First-principles data

NbK₃S₄ (space group No. 217) by r2SCAN+rVV10 => hole mass (harmonic mean over directions) 1.268 m_e
RuPt2Al4 (space group R-3m), +2% uniaxial strain along [0001] by r2SCAN+SOC => calculated band gap 0.00 eV
Zn₃Mg₂STe₄ (space group No. 160) by PET-OMAD-S+D3(BJ) (machine-learned potential) => elastic constant C44 12.62 GPa, Poisson's ratio (Hill average) 0.344, longitudinal speed of sound in a polycrystal 3.843 km/s, transverse speed of sound in a polycrystal 1.876 km/s, elastic Debye temperature 209.1 K
MgSiO3 post-perovskite (space group Cmcm), -1% uniaxial strain along [010] by rigid-ion Morse (force field) => energy relative to the unstrained cell 0.947 meV/atom, uniaxial stress, positive in tension -3.528 GPa
Zn₂TiHf (space group No. 99), using the HfTiAg₂ cell parameters by r²SCAN => calculated band gap 0.00 eV
ZnCuTi₄ (space group No. 123) by MACE-MPA-0 (machine-learned potential) => elastic constant C44 84.60 GPa, Poisson's ratio (Hill average) 0.332, longitudinal speed of sound in a polycrystal 5.761 km/s, transverse speed of sound in a polycrystal 2.889 km/s, elastic Debye temperature 384.7 K
ZrCr2Mn (space group F-43m) by BEEF-vdW => energy of formation 0.16 eV per atom
Co₂ZrP₂ (space group No. 164), +3% uniaxial deformation along [112̄0] by GGA-PBEsol (remark: without LO-TO splitting) => top optical phonon 410 cm⁻¹
Ba₄N₂HI (space group No. 166) by r²SCAN => volume 27.9 Å³ per atom
In₂Ag₂Te₃Se (space group No. 5) by r²SCAN => hole mass (harmonic mean over directions) 0.155 m_e, highest zone-centre vibration of the computed cell 190.9 cm⁻¹, energy of mixing from AgInTe2 and AgInSe2 in the I-42d structure 6.427 meV/atom
Be₃CdSeTe₃ (space group No. 38) by GGA-PBEsol => energy of formation -0.39 eV per atom
In₂CuPS₂ (space group No. 119) by PET-OMat-S (machine-learned potential) => shear modulus (Hill average) 26.64 GPa, Young's modulus (Hill average) 69.94 GPa, elastic constant C11 110.1 GPa, elastic constant C12 31.07 GPa, elastic constant C13 50.77 GPa, elastic constant C33 76.63 GPa
NaBiSe2 (space group R-3m) by mBEEF => volume 26.8 Å³ per atom
AgRh₂Y₃ (space group No. 123) by r2SCAN+rVV10 => energy of formation -0.71 eV per atom
Si₂GeSn (space group No. 42), +1% uniaxial deformation along [001] by HSE06 (remark: doubtful: the k-mesh, or the interpolation on it, may be too coarse) => energy relative to the unstrained cell 0.965 meV/atom, uniaxial stress, positive in tension 1.142 GPa
Ti2NbSn (space group Ama2), on the lattice of Ti2VSn by HSE06 => calculated band gap 0.00 eV
InAuLaCa (space group No. 216) by AM05 => lowest optical phonon at the zone centre (negative if imaginary) 52.10 cm⁻¹
Cu₂Ba₂STeSe (space group No. 8) by r²SCAN (remark: doubtful) => hole mass (harmonic mean over directions) 0.607 m_e
Ni₂PtPdTe₈ (space group No. 12) by LDA (remark: doubtful: it includes the strain energy of another functional's geometry) => energy of formation -0.27 eV per atom
Ni3PdIn4 (space group Im-3m) by HSE06 (remark: doubtful: it includes the strain energy of another functional's geometry) => energy of formation -0.32 eV per atom
GaPt₂Al₄Si (space group No. 187) by r²SCAN => volume 16.0 Å³ per atom
Zn₂PtSrSi (space group No. 107) by optB88-vdW => volume 19.7 Å³ per atom
TiTaNbIr (space group F-43m), -1.5% biaxial strain in the (001) plane by WC => volume 15.7 Å³ per atom
Sc₃In₂N₅ (space group No. 12) by GGA-PBEsol => bulk modulus 198 GPa
RhRuCaP₂ (space group No. 119) by HSE06 => volume 15.5 Å³ per atom
Y₃Sc₅N₈ (space group No. 99) by PET-MAD-S 1.6 (machine-learned potential) => volume 12.7 Å³ per atom
Ta₂Hf (space group No. 189) by HSE06 (remark: doubtful: it includes the strain energy of another functional's geometry) => energy of formation 0.30 eV per atom
Sr₄Cl₃FAt₄ (space group No. 121) by r2SCAN+D3(BJ) => mean electron mass 0.27 electron masses
MgBa₃O (space group No. 221) by optB88-vdW (remark: without LO-TO splitting) => top optical phonon 138 cm⁻¹
In4Sn (space group C2/m), -1.5% biaxial strain in the (001) plane by r²SCAN => lattice constant a 5.506 Å, lattice constant b 3.438 Å, lattice constant c 13.85 Å, density 7.325 g/cm³, mean distance to the nearest neighbour 3.246 Å, longest distance from In to its first shell of neighbours 3.795 Å
PtSnS₂Se₂ (space group No. 12), -1.6% uniaxial deformation along [001] by r2SCAN+D3(BJ) => lattice constant a 13.40 Å, lattice constant b 3.682 Å, lattice constant c 6.244 Å, density 6.420 g/cm³, mean distance to the nearest neighbour 2.470 Å, shortest distance from S to its first shell of neighbours 2.412 Å
ilmenite-type ZnGeO3 (space group R-3) by r²SCAN (remark: doubtful: two programs disagree under PBEsol) => birefringence (extraordinary less ordinary index) -0.043